Computed values

an O dangling bond (backed by two Al) with Cl in place of the O near the interface of amorphous Al2O3 on monolayer MoS2, 2.0 Å into the amorphous Al2O3 from interface 2 / r2SCAN+rVV10 (remark: one site in one model; shallow levels aren't counted) / stable charge state across the band gap of monolayer MoS2: 0.00 e